crystal, symmetry, system, experimental value, theory, result
SrCaN(110) surface, "P2/m, no. 10", 9.5-Å-thick slab, -, r2SCAN, WF 2.2 eV
orthorhombic tridymite (silica), "C222₁, no. 20", "(110) surface, 4.4-Å-thick slab", "SiO2 (amorphous): electron affinity 0.9 eV (300 K, approximate)", r2SCAN+rVV10, electron affinity χ 2.6 eV